{"compound": "MgZn2SSe2", "space_group": "I-4m2", "system": "+3% biaxial strain in the (100) plane, other dimensions held", "method": "N12-SX", "calculated energy gap [eV]": 2.82}
{"compound": "trigonal CaBiAsO₆", "space_group": "P312", "method": "TASK", "calculated energy gap [eV]": 2.67}
{"compound": "tetragonal Nb₃Ni₂", "space_group": "I4/mmm", "method": "DFT-r2SCAN", "volume per atom [Å3/atom]": 15.1}
{"compound": "BaCaLi2P2", "space_group": "P-3m1", "method": "DFT-PBEsol", "calculated energy gap [eV]": 0.58}
{"compound": "orthorhombic TaW₄Mo", "space_group": "Cmm2", "method": "EAM (force field)", "bulk modulus B0 [GPa]": 281}
{"compound": "trigonal CsGaSbH", "space_group": "P3m1", "method": "DFT-r2SCAN", "volume per atom [Å3/atom]": 28.6}
{"compound": "V4C2PS", "space_group": "P-6m2", "method": "SOGGA11", "volume per atom [Å3/atom]": 11.6}
{"compound": "tetragonal Ga₃BP₄", "space_group": "P4̄m2", "method": "DFT-r2SCAN", "electron effective mass m* [mₑ]": 0.35}
{"compound": "tetragonal Sr₂HfZrO₆", "space_group": "I4/m", "method": "r2SCAN+D3(BJ)-ATM", "remark": "doubtful", "mh* (harmonic average over directions) [mₑ]": 2.531}
{"compound": "tetragonal K₂CsSbO₄", "space_group": "I4̄", "method": "PBEsol+D3", "E_form [eV per atom]": -1.61}
{"compound": "monoclinic Ga₃AlPSb₃", "space_group": "Cm", "system": "under biaxial strain of +1% in the (010) plane", "method": "DFT-PBEsol", "lowest zone-centre optic mode frequency (negative when imaginary) [cm^-1]": 46.61}
{"compound": "tetragonal SrZnGeS₄", "space_group": "I4̄", "method": "DFT-PBEsol", "bulk modulus B0 [GPa]": 36}